Calculated properties

## trigonal cesium vanadium molybdenum oxide CsVMo2O8 in P-3, niobium on the molybdenum site, on 1 of 6 sublattice sites
rMS-RPBEl results
net spin magnetization integrated over the cell: 5 μ_B
maximum local spin moment: 1.488 μ_B

## monoclinic SnGeSTe in Pm, nanosheet, 1-layer-thick film
r2SCAN+rVV10 results
average electron effective mass: 0.20 m₀

## tetragonal Nb2VPt intermetallic in P42/mmc, zirconium on the vanadium site, on 1 of 8 sublattice sites
GGA-PBEsol results
remark: doubtful
D(E) averaged from about 0.4 eV below to about 0.4 eV above EF: 1.087 states/eV per atom
degree of spin polarisation around EF: 0.16 %
maximum local spin moment: 0.696 μ_B

## rhombohedral lanthanum hafnium phosphide LaHfP2 in R-3m, neutral phosphorus vacancy, 28 atoms per supercell
r²SCAN results
avg. 1NN radial relaxation around the defect (+ outward, − inward): 0.090 Å
max. displacement of host atoms: 0.149 Å

## trigonal scandium indium chromium oxide ScInCr2O8 in P-3m1
HSE results
ρ: 3.241 g/cm3
mean NN distance: 1.772 Å
cell length a: 5.568 Å
c-axis lattice parameter: 7.476 Å
average distance between Cr and its 4 nearest neighbours: 1.629 Å

## (001) monoclinic gold tin germanide Au3Sn2Ge2 surface in C2/m, t_film = 18.7 Å
HSE results
D(E) averaged from about 0.2 eV below to about 0.2 eV above EF: 0.310 states/eV per atom

## monoclinic Fr4SbAs5 in Cm
HSE results
average distance between Sb and its 2 nearest neighbours: 2.582 Å
average distance between As and its 2 nearest neighbours: 2.419 Å

## Sr2Ag2ZrSe5 in C2/m
HSE results
calculated electronic band gap: 0.9 eV

## hexagonal BaSrAu4 intermetallic in P6/mmm, neutral gold vacancy, relative to the pure elements, supercell of 24 atoms
HSE results
remark: doubtful: it includes the strain energy of another functional's geometry
E_f: 0.9 eV

## rhombohedral cobalt iodide CoI3 in R-3
r2SCAN+rVV10 results
calculated Eg (direct): 1.095 eV

## (010) monoclinic La3NPSb surface in P21/m, t_film = 12.9 Å
GGA-PBEsol results
electron affinity χ: 2.7 eV

## triclinic MgZn2Hg2Se2Te3 in P1
DFT-LDA results
calculated electronic band gap: 0.6 eV

## wolframite-type ScTaO4 in P2/c
GGA-PBEsol results
formation energy: -3.3 eV atom⁻¹

## ilmenite nickel titanium trioxide in R-3
HSE results
remark: not the ground state
calculated largest gap near EF: 3.940 eV
calculated E_gap (HOMO-LUMO): 3.940 eV
maximum local spin moment: 1.713 μ_B
experiment: ordered moment 2.25 μB (ilmenite, for Ni)

## (100) orthorhombic Ga5NAs4 surface in Imm2, t_film = 3.8 Å
HSE results
remark: doubtful: it includes the strain energy of another functional's geometry
γ_surf: 0.4 J m-2

## monoclinic Y2Cu2Ga intermetallic in C2/c, (010) surface plane, t_film = 10.8 Å
HSE results
remark: doubtful: it includes the strain energy of another functional's geometry
γ_surf: 1.3 J m-2

## triclinic Sn2Pt2SSe7 in P1, neutral selenium-on-platinum antisite defect (next to 6 Se), 36 atoms per supercell
TPSS results
calculated largest gap near EF: 0.590 eV
calculated E_gap (HOMO-LUMO): 0.590 eV

## monoclinic indium gallium arsenide InGa6As7 in Cm
r²SCAN results
cell length a: 7.016 Å
b lattice parameter: 4.053 Å
c-axis lattice parameter: 23.31 Å

## tetragonal La2AgAl7 intermetallic in P4mm, neutral silver vacancy, relative to the pure elements, supercell of 40 atoms
r²SCAN results
E_f: 1.2 eV

## cubic uranium trialuminide in Pm-3m
MS-PBEl results
remark: not the ground state
D(E) averaged from about 0.2 eV below to about 0.2 eV above EF: 1.301 states/eV per atom
degree of spin polarisation around EF: 57.35 %
maximum local spin moment: 1.939 μ_B

## hexagonal Sr6PtBi2 intermetallic in P-62m, neutral strontium vacancy (11-fold site), relative to the pure elements, supercell of 27 atoms
r²SCAN results
E_f: 1.0 eV

## tetragonal Mg2Y3Sc intermetallic in P4/mmm, (101) surface plane, t_film = 7.0 Å
HSE results
remark: doubtful: it includes the strain energy of another functional's geometry
γ_surf: 1.0 J m-2

## monoclinic digallium tetraiodide in C2
GGA-PBEsol results
formation energy: -0.6 eV atom⁻¹

## (110) cubic NH4At surface in P-43m, t_film = 9.2 Å
SG4 results
ionization energy: 4.7 eV